Ba4Ag2Ga (R-3m), Cd substituting for Ag, 1 in 8 by HSE -> substitution energy E_sub -0.1 eV
monoclinic Mg₆S₅Se (C2/m, No. 12), Te_Se, 1/6 substitution by DFT-LDA (remark: doubtful: it includes the strain energy of another functional's geometry) -> substitution energy E_sub 1.5 eV
rhombohedral La₂FeZnO₆ (R-3, No. 148), Ti_La, 1/8 substitution by GGA-PBEsol -> substitution energy E_sub 2.7 eV
monoclinic PbSn₃S₄ (Pm, No. 6), Cl_S (site 3 of 4), 1/16 substitution by r2SCAN+SOC (remark: doubtful: it includes the strain energy of another functional's geometry) -> substitution energy E_sub 0.0 eV
LaRh2P2 (Cmme), Hf substituting for La, 1 in 6 by optB88-vdW (remark: doubtful: it includes the strain energy of another functional's geometry) -> substitution energy E_sub 2.0 eV
Sc2BiSe (R-3m), Ta substituting for Sc, 1 in 14 by vdW-DF2 (remark: doubtful: it includes the strain energy of another functional's geometry) -> substitution energy E_sub 3.3 eV
HfWSi (Pnma), Ge substituting for Si, 1 in 8 by GAM (remark: doubtful: it includes the strain energy of another functional's geometry) -> substitution energy E_sub 1.3 eV
monoclinic Cd₂Zn₃S₂Te₃ (Cm, No. 8), In_Cd (next to 4 Te), 1/6 substitution by DFT-LDA (remark: doubtful: it includes the strain energy of another functional's geometry) -> substitution energy E_sub 0.8 eV
monoclinic Sn₄Ge₄S₃Se₅ (Pm, No. 6), Cl_Se (site 4 of 5), 1/10 substitution by r2SCAN+rVV10 -> substitution energy E_sub 0.1 eV
MgSnPAs (I212121), In substituting for Mg, 1 in 10 by r²SCAN -> substitution energy E_sub 1.6 eV
Cr6AlP (Pm-3), Se substituting for P, 1 in 4 by r²SCAN -> substitution energy E_sub 2.2 eV
tetragonal Sc₄FeCo₃ (I4/mmm, No. 139), Rh_Co (site 1 of 2), 1/12 substitution by AM05 (remark: doubtful: it includes the strain energy of another functional's geometry) -> substitution energy E_sub -1.2 eV
monoclinic Na₆CdGe₂ (C2/m, No. 12), Al_Cd, 1/4 substitution by HSE -> substitution energy E_sub 0.4 eV
monoclinic Ta₆Nb₂CN₃ (P2/m, No. 10), W_Nb, 1/4 substitution by HSE -> substitution energy E_sub 1.4 eV
tetragonal BaTaRuAs₂ (I-4m2, No. 119), Sb_As, 1/10 substitution by r²SCAN -> substitution energy E_sub 1.0 eV
Mg4IrRhSn2 (P-6m2), Ni substituting for Rh, 1 in 4 by OFR2 (remark: doubtful: it includes the strain energy of another functional's geometry) -> substitution energy E_sub 0.6 eV
monoclinic Cu₂Ga₂SeTe₃ (C2, No. 5), Pb_Ga, 1/8 substitution by HSE -> substitution energy E_sub 1.5 eV
rhombohedral V₂HfTa₂C₅ (R3m, No. 160), Si_C (next to 3 Hf and 3 Ta), 1/20 substitution by GGA-PBEsol -> substitution energy E_sub 4.1 eV
Mg8SiSn3 (Pm-3m), Bi substituting for Sn, 1 in 6 by GGA-PBEsol (remark: doubtful) -> substitution energy E_sub 0.1 eV
Sc5IrZn4 (P4/mmm), Lu substituting for Sc (site 1 of 3), 1 in 20 by r²SCAN -> substitution energy E_sub 0.1 eV
trigonal WTi₅C₄Si₂ (P3m1, No. 156), Ge_Si (next to 6 Ti), 1/8 substitution by SevenNet-0 (machine-learned potential) -> substitution energy E_sub -0.3 eV
trigonal In₆PAs₂Sb₃ (P3m1, No. 156), N_P, 1/4 substitution by vdW-DF (remark: doubtful: it includes the strain energy of another functional's geometry) -> substitution energy E_sub 1.9 eV
LiCoSO4F (P-1), Bi substituting for Co (site 1 of 2), 1 in 4 by DFT-LDA (remark: doubtful: it includes the strain energy of another functional's geometry) -> substitution energy E_sub -0.3 eV
wurtz-stannite Ag₂CdSiS₄, Zn_Cd, 1/4 substitution by GGA-PBEsol -> substitution energy E_sub -0.2 eV